First-principles data

Task: estimate the ωB97M-V//ωB97X-D3(BJ) result for the gas-phase ion-pair dissociation e⁻ + HCHO → CH2⁺ + O⁻ + e⁻ (remark: not checked against measurements).
Answer: thermochemical threshold at 0 K 16.51 eV

Q: What does scalar-relativistic r2SCAN give for a free pair of neutral silicon and rhenium atoms (energetically most favorable electronic state identified)?
A: The HOMO energy at 0.6 Å is -4.57 eV, the HOMO energy at 0.7 Å is -4.38 eV, the HOMO energy at 0.8 Å is -4.27 eV, the HOMO energy at 0.9 Å is -4.31 eV, the HOMO energy at 1 Å is -4.42 eV and the HOMO energy at 1.1 Å is -4.18 eV.

Task: estimate the r2SCAN ΔSCF result for a Zn atom (neighbours O at 1.99, 2.03, 2.06, 2.12 and 2.18 Å; nearest metal Ga at 2.90 Å) in amorphous InGaZnO_x (In/Ga/Zn molar ratio 2/1/2) (defect-free, melt-quenched sample 1) (remark: not checked against measurements; a learned potential made the glass).
Answer: Zn 2p chemical shift in binding energy, referenced to the average of all Zn sites in the defect-free film -0.23 eV

Q: What does transition-state theory on HSE06-D3(BJ)//r2SCAN+rVV10 give for HfCl4 adsorbed on a full inhibitor layer of butylamine (bound by BuNH2 + OH* → C4H10N* + H2O; 4.2 per nm²), less one molecule per cell, on OH-terminated amorphous HfO2 (6.7 OH nm⁻²) (1.19 nm² periodic slab, gas held at 10 Pa) (remark: not checked against measurements; one patch of a glass that a learned potential made; with estimated vibrations)?
A: The log10 θ_mol,eq (fractional, non-reactive) at 250 °C is 0.0.

Q: What does transition-state theory on optB88-vdW//r2SCAN+rVV10 give for the reaction O-H* + HfCl4 → O-HfCl3* + HCl at a full inhibitor layer of trimethoxy(propyl)silane (bound by Si(nPr)(OMe)3 + H* → SiC5H13O2* + CH4O; 2.8 per nm²), less one molecule per cell, on OH-terminated amorphous SiO2 (4.1 OH nm⁻²) (1.45 nm² periodic slab, gas held at 10 Pa) (remark: not checked against measurements; an unconfirmed saddle; one patch of a glass that a learned potential made; the slab has a lower form; with estimated vibrations)?
A: The Arrhenius activation energy at 250 °C, relative to the adsorbed state is 0.42 eV, the lg(k/s⁻¹) for the reaction starting from the adsorbed state, 250 °C is 9.0, the decadic logarithm of the reverse reaction rate constant, k in s⁻¹, at 250 °C is 9.7 and the log10 of the reaction probability per surface collision at 250 °C is 0.0.

Task: estimate the r2SCAN-D4/SMD//B3LYP-D4 result for the aqueous cleavage of the Si-N bond of Si(NH2)2F-NHSiH3 (a cluster model of silicon nitride) by water (6 further explicit waters, in pure water, associative path) (remark: this method missed its lab check; ωB97M-V's Si-N barriers are far below those from measured etch rates).
Answer: Gibbs free energy of activation ΔG‡ at 25 °C for the greatest climb from the reactants or any previously reached minimum 45.0 kJ/mol and log10 k (Eyring, per bond, k in s⁻¹, 25 °C, pure water) 4.9

Task: estimate the transition-state theory on rev-vdW-DF2//r2SCAN+rVV10 result for the reaction SiH2Cl2(g) → SiH2Cl* + Cl* (dissociative adsorption; the two halves go to the two atoms of one dimer) at whichever two nearby dimer atoms give the lowest path (bare Si and bare Si) on clean Si(001)-2x1 (cell cross-section 2.36 nm² parallel to the surface) (remark: r2SCAN+rVV10 missed its lab check on barriers).
Answer: log rate (base 10, s⁻¹ per free site) with the gas at 1 Torr as the initial state, at 400 °C 3.0, log rate (base 10, s⁻¹ per free site) with the gas at 1 Torr as the initial state, at 600 °C 2.6, log rate (base 10, s⁻¹ per free site) with the gas at 1 Torr as the initial state, at 800 °C 2.4, log rate (base 10, s⁻¹ per free site) with the gas at 1 Torr as the initial state, at 1000 °C 2.3, log10 k_ads→TS (k in s⁻¹) at 400 °C 11.3 and log10 k_ads→TS (k in s⁻¹) at 600 °C 11.4

Task: estimate the r2SCAN+rVV10 result for m-phase HfO2 (P21/c) with a silicon content of 3.12% of all cations (zero stress, one Hf31SiO64 special quasirandom structure (SQS)) (remark: not checked against measurements).
Answer: Hill-averaged bulk modulus 191 GPa and arithmetic mean of the Voigt and Reuss shear moduli 96 GPa